Simulation summary

BaCrF5 [P212121], at 300 K by r²SCAN+U -> phonon frequency below which 50% of the heat is carried for a grain size of 100 nm 49 cm⁻¹, phonon frequency below which 90% of the heat is carried for a grain size of 100 nm 225 cm⁻¹
Cs$_{2}$Ag$_{2}$ZrTe$_{4}$ [C222] by r²SCAN+rVV10 -> root-mean-square displacement of Cs along one axis at 298 K 0.161 Å, root-mean-square displacement of Ag along one axis at 298 K 0.154 Å, root-mean-square displacement of Zr along one axis at 298 K 0.108 Å, root-mean-square displacement of Te along one axis at 298 K 0.132 Å
In$_{2}$SeS$_{2}$ [P-3m1], electrons by HSE06 + SOC -> maximum S²σ/τ at 300 K 7.4 ×10¹⁰ W/(m K² s), maximum S²σ/τ at 600 K 20 ×10¹⁰ W/(m K² s), maximum S²σ/τ at 900 K 37 ×10¹⁰ W/(m K² s)
Ca$_{3}$Mo$_{2}$O$_{7}$ [Cc], calculated at 300 K by r²SCAN+U -> lattice contribution to the thermal conductivity along a within one grain of size 100 nm 2.8 W m-1 K-1, intragranular κ$_{lat}$ along the b axis (grain size 100 nm) 3.6 W m-1 K-1, lattice contribution to the thermal conductivity along c within one grain of size 100 nm 4.0 W m-1 K-1
AgAlTeS [I2$_{1}$2$_{1}$2$_{1}$] by r²SCAN+rVV10 and r²SCAN -> position of the strongest infrared absorption band 422 cm⁻¹, intensity of the strongest infrared line 339 km/mol, total integrated IR intensity 1294 km/mol, largest ω$_{LO}$ among the polar modes 455 cm⁻¹
Fe$_{15}$Ni [Pm-3m] by r2SCAN -> phonon cutoff frequency 312 cm⁻¹, centroid of the phonon DOS 222 cm⁻¹, Debye temperature from the mean lattice vibrational frequency 427 K, largest phonon DOS gap 0 cm⁻¹, vibrational energy at 0 K 41.4 meV per atom, constant-volume specific heat (Cv, 298 K) 0.403 J g⁻¹ K⁻¹
MgTiN$_{2}$ [R-3m] by r²SCAN + SOC (remark: The undoped crystal's own electrons and holes change the coefficient by 10 μV/K or more up to 10¹⁸ per cm³ at 600 K and up to 10¹⁹ at 900 K, and the second set's often at heavier doping and lower temperature too. Those values hang on the gap, and on giving electrons and holes the same relaxation time. r2SCAN usually makes a gap too narrow. HSE06 gives these bands a gap of 1.27 eV) -> intrinsic a-axis thermopower at 300 K 112 μV/K, intrinsic a-axis thermopower at 600 K 41 μV/K, intrinsic a-axis thermopower at 900 K 5 μV/K, Seebeck tensor component S$_{cc}$ at 300 K without doping -748 μV/K, Seebeck tensor component S$_{cc}$ at 600 K without doping -396 μV/K, Seebeck tensor component S$_{cc}$ at 900 K without doping -226 μV/K
ZrTeSe$_{4}$ [P2/m] by r²SCAN+rVV10 and r²SCAN -> position of the strongest infrared absorption band 96 cm⁻¹, intensity of the strongest infrared line 1499 km/mol, total integrated IR intensity 4212 km/mol, largest ω$_{LO}$ among the polar modes 246 cm⁻¹
TaCl$_{4}$ [C2/m], electrons by r²SCAN + SOC (remark: The undoped crystal's own electrons and holes change the coefficient by 10 μV/K or more up to 10¹⁸ per cm³ at 900 K, and the second set's often at heavier doping and lower temperature too. Those values hang on the gap, and on giving electrons and holes the same relaxation time. r2SCAN usually makes a gap too narrow. HSE06 gives these bands a gap of 2.09 eV) -> S (600 K, doping 1e+18 cm⁻³) -708 μV/K, S (600 K, doping 1e+19 cm⁻³) -510 μV/K, S (600 K, doping 1e+20 cm⁻³) -313 μV/K, S (600 K, doping 1e+21 cm⁻³) -124 μV/K
NaCr$_{5}$Se$_{8}$ [C2/m] by r2SCAN (remark: has imaginary modes; without LO-TO splitting) -> highest phonon wavenumber at q = 0 (without LO–TO splitting) 306 cm⁻¹
TiW$_{3}$ [P4/mmm] by PBEsol + SOC -> energy below which phonons contribute half of the electrical resistivity at 77 K 18 meV
BaMg2F6 [P4/mmm] by r2SCAN (remark: without LO-TO splitting) -> highest phonon wavenumber at q = 0 (without LO–TO splitting) 644 cm⁻¹